First-principles data

According to r²SCAN, a Zn atom (bonded to 4 O at 1.90 to 2.03 Å) (the higher in coupling of 2 such) in non-crystalline In-Zn oxide of metal composition In:Zn = 1:1 (pristine structure from quench run 5) (remark: such values missed their lab check; a learned potential made the glass) has a zinc-67 quadrupolar coupling C_Q of 23.4 MHz and a ηQ of 0.68.
At the HSE level, the F-Al pair (FO–AlLa) in A-type lanthanum sesquioxide (charge 0, spin 1/2, on the O site with 6 La at a mean 2.73 Å, about C1 symmetry, nucleus: La with 7 O at 2.33 to 2.74 Å, 3.86 Å from the atom with the most spin) (remark: the cell is far too small for this state) shows an integrated spin magnetization in the atom's Voronoi volume of 0.005 electrons, a d-orbital spin population in the atom's PAW sphere of 0.003 electrons and a f-orbital spin population in the atom's PAW sphere of 0.002 electrons.
According to r²SCAN, F-43m ZnSe containing 6.9×10²⁰ cm⁻³ of N_Se defects (3.12% of Se sites) (neutral dopants in a periodic supercell, undoped r2SCAN lattice parameters, without SOC) (remark: the same calculation in HSE06 missed its lab check) has an absorption-edge blueshift of 0.119 eV, a hole conductivity effective mass of 0.731 mₑ and an unscreened free-carrier plasma energy of 1.14 eV.
According to HSE06 on r²SCAN+rVV10 geometries, ZrO2 in the tetragonal P42/nmc phase with 6.25% cerium substitution on the cation sublattice (+2% biaxial strain relative to the polar phase's (001) plane, lowest-energy orientation for this phase, one Zr30Ce2O64 SQS cell) (remark: the same calculation in r2SCAN+rVV10 missed its lab check; the tetragonal cell is distorted, and is tetragonal only on average) has an energy relative to the polar orthorhombic Pca2_1 film of -39.2 meV per formula unit.
According to r²SCAN on r²SCAN+rVV10 geometries, a surface In atom (bonded to 5 O; 0.9 Å below the adsorbate-free surface's top heavy atom) beside intact adsorbed MoF6 on adsorbate-free In2O3(111) in the bixbyite structure (0.56 nm⁻² coverage) (remark: partly dissociated, with a bond stretched by over 18%; at best metastable, as a reacted form is lower; a bond of the surface opens) has an In Bader charge (ground state) of 1.90 e and a Bader charge on core-ionised In, counting the hole's positive charge of 2.33 e.
At the HISS level, interstitial O near SiO2 on Si-strained Si0.75Ge0.25(001) (Si0.75Ge0.25, 1.7 Å from interface 1, bonding to Si: 3 at charge +2, 2 at charge 0) (remark: one site in one model; a metastable level in HSE06; its rebonding leaves an atom further out short of a bond; the same calculation in HSE06 missed its lab check) shows an energy of the +2/+1 transition level relative to the valence-band edge of Si0.75Ge0.25 of 0.35 eV.
According to r²SCAN, an O atom (bonded to 2 In and 1 Ga; 2.50 Å from the defect) at an O vacancy holding one H (charge -1; as H on metal; the missing O was bonded to 2 In and 2 Zn; nearest metals In at 1.7 Å, Zn at 1.9 Å, In at 2.1 Å, Zn at 2.4 Å and Ga at 3.4 Å) in amorphous InGaZnO4 generated with a cooling rate of 3 K/ps (remark: such values missed their lab check; a learned potential made the glass; it may ionize in a larger cell; metals trap two of the electrons, and in HSE06 such forms are almost never as stable as charge +1) has a ¹⁷O NMR quadrupolar coupling parameter C_Q of 5.42 MHz and a ηQ of 0.11.
According to PBEsol ΔSCF on r²SCAN+rVV10 geometries, an N atom (bonded to 2 C and Ta; N-C 1.45 to 1.46 Å, N-Ta 1.94 Å; one of 2 alike) of intact adsorbed Ta(NMe2)5 on fluorinated monoclinic HfO2(-111), with 18.3 F per nm² (coverage 0.76 per nm²) (remark: not checked against measurements; the surface is metastable, as it has a lower form; a bond of the surface opens) has a N 1s binding energy shift with respect to N bonded to 2 C and Ta in gaseous pentakis(dimethylamido)tantalum, average of 5 such atoms of 3.49 eV.
According to rev-vdW-DF2, Mo(cyclo[CCHCHCHCH]) adsorbed on Mo/Si-terminated tetragonal MoSi2(110) has a smallest bond length between Mo of the adsorbate and Si of the surface of 2.36 Å, a shortest Mo_ads–Mo_surf distance of 2.71 Å, a smallest bond length between C of the adsorbate and Mo of the surface of 2.18 Å, a maximum Mo-C bond length within the adsorbate of 2.39 Å and a maximum C–C bond distance in the adsorbate of 1.46 Å.
According to transition-state theory on r²SCAN+rVV10 with RPBE's prefactor, a single Co adatom at a close-packed step of fcc Co(100) (remark: this method missed its lab check on barriers) has a rate constant k(25 °C) per path for descent of the step by hopping of 0.0022 s⁻¹, a rate constant k(100 °C) per path for descent of the step by hopping of 2.6 s⁻¹, a rate constant k(250 °C) per path for descent of the step by hopping of 8200 s⁻¹ and a rate constant k(400 °C) per path for descent of the step by hopping of 710000 s⁻¹.
At the HSE06-D3(BJ)//r²SCAN+rVV10 level, the etch step (*Ge)(*GeH)2GeH + Br(g) → (*Ge)(*GeH)2Ge• + HBr(g) (Br• taking H) on Ge(110), with one H on each top Ge atom (1.36 nm² cell) (remark: this method missed its lab check on barriers; a barrierless path may exist; a higher saddle may lie on the way; a lower path may exist; its electronic state is in doubt; other bonds change too; semilocal DFT tends to lower or remove radicals' barriers; the etchant has already bound at the start; the saddle covers only part of the step; the saddle may be that of another motion) shows a ΔE‡_rev (adsorbed products → TS) of 0.67 eV.
At the PBEsol ΔSCF on r²SCAN geometries level, Be on Ga's site next to Te on As's site in zinc-blende GaAs (space group F-43m) (charge 0, atom: Be with 3 As at 2.26 Å and 1 Te at 2.51 Å, part of the defect) (remark: such values missed their lab check, which had only other elements; one k-point can split like atoms by about 0.3 eV; less sure, as charge may have moved towards the hole) shows a Be 1s binding energy minus that of beryllium substituting for gallium in charge state -1 of 0.42 eV.
At the rev-vdW-DF2 level, AlCpI2 adsorbed on Al-terminated D023-ZrAl3(110) (remark: this method missed its lab check; some starts fell apart, so it may be short-lived) shows an adsorbate binding energy (negative = attractive) of -2.48 eV and a reaction energy to form it from solid aluminum and gaseous CH4, HI and H2 of 1.40 eV.
According to r²SCAN-D4//ωB97X-D3(BJ), gaseous Mn(OH)(hfac) (name: (hexafluoroacetylacetonato)(hydroxo)manganese) (remark: not checked against measurements) has an ionisation energy (vertical) of 8.87 eV, an adiabatic ionisation energy of 8.09 eV, an E(neutral) − E(anion) with both at the neutral equilibrium geometry of 1.63 eV, an electron affinity (adiabatic) of 2.17 eV and an anion vertical detachment energy of 2.51 eV.
According to r²SCAN ΔSCF on r²SCAN+rVV10 geometries, a surface Cu atom (bonded to 8 Cu, and to N of the adsorbate; 0.1 Å above the adsorbate-free surface's top heavy atom; one of 4 alike) beside the adsorbed product of the step N2H4 → NH2* + NH2* (N2H4 dissociates at its N-N bond) on Cu(100) (clean surface) (0.99 nm⁻² coverage) (remark: the product may have lower forms) has a Cu 2p3/2 core-level binding energy (CLBE, Fermi-level reference, aligned to one measured peak) of 932.40 eV, a copper 2p3/2 core-electron binding energy shift (ΔCEBE) from the same level in the substrate of -0.41 eV, an initial-state term of ΔEB(Cu 2p3/2) relative to the substrate line of -0.32 eV and a final-state relaxation term in BE(Cu 2p3/2) − BE(substrate Cu 2p3/2) of -0.09 eV.
According to PBEsol on HSE06 geometries, the N-Sc pair (N_i–Sc_Ga) in gallium mononitride (charge +2, spin 1/2, about Cs symmetry, nucleus: Sc with 6 N at 2.02 to 2.40 Å, part of the defect, 2.36 Å from the atom with the most spin) has an integrated spin magnetization in the atom's Voronoi volume of 0.034 electrons.
At the HSE06 ΔSCF on r²SCAN+rVV10 geometries level, a C atom (in a molecule with no bond to the surface; bonded to H, 2 C and Co; one of 5 alike) of intact adsorbed CoCp(CO)2 on silanol-terminated SiO2 (α-cristobalite, (101) face) with 4.9 single ≡Si–OH sites per nm² (0.61 nm⁻² coverage) (remark: not checked against measurements) shows a core-level C 1s binding-energy shift (relative to C bonded to H, 2 C and Co in gaseous CoCp(CO)2) of 0.04 eV.
According to PBEsol on r²SCAN geometries, Y_Mo substitutional defect in amorphous Mo2C (site-averaged) (remark: not checked against measurements; a learned potential made the glass) has an E_sub with μ_Y and μ_Mo set to the bulk elements of 0.86 eV.
At the rev-vdW-DF2 level, Ni(tmeda)Cl2 adsorbed on Al/Ni-terminated NiAl(110) precovered with 11.0 H per nm² (1.64 nm² cell, tmeda: tetramethylethylenediamine) shows a net Bader charge of the adsorbate of -0.63 e, a change in surface work function after adsorption of -1.21 eV and a harmonic ν_max of the adsorbate of 3058 cm⁻¹.
At the r²SCAN-D4/SMD//B3LYP-D4 level, the silicon nitride wet-etch step in which H2O cleaves the Si-N bond of the model cluster Si(NH2)2(OH)-NHSiH3 in aqueous solution (in pure water, 4 extra waters treated explicitly, associative pathway other than the most favorable one found) (remark: this method missed its lab check; ωB97M-V's Si-N barriers are far below those from measured etch rates) shows an overall free-energy barrier ΔG‡ (25 °C, largest climb from the reactants or any earlier minimum) of 40.5 kJ mol⁻¹.
According to DFT-LDA, wz-ZnO:Na,B with 16.7% Na and 16.7% B as percentages of all cation sites (zero pressure, one Zn32Na8B8O48 SQS, single-domain state) (remark: not checked against measurements) has an e33 of 1.25 C/m2, an e31 of -0.27 C/m2, an e15 of -0.35 C/m2 and a thin-film piezoelectric stress constant e31,f (clamped) of -0.86 C/m2.
According to HSE, Al on Ca's site next to a vacancy of Ca in CaF2 (space group Fm-3m) (in the lowest form on its migration path) (remark: a rival form or path lies close; not checked against measurements) has a relaxation volume (charge state -1, electron reservoir at the VBM) of 11.1 Å³ and a relaxation volume for q = -1, EF at the CBM of -1.1 Å³.
According to DD-RSH-CAM, Zr incorporated on the Zn sublattice (ZrZn) in ordered ZnSe0.25S0.75 (space group P-43m) (alloy with an ordered atomic arrangement) has a full width at half maximum of the emission band at 300 K for hole capture at charge +1 of 0.37 eV.
At the r²SCAN + T-matrix level, Y incorporated on the Al sublattice (YAl) in α-aluminum(III) oxide (charge-neutral) (remark: not checked against measurements) shows a f_res,min from the phonon scattering phase shifts, sharp or broad resonance of 3.8 THz.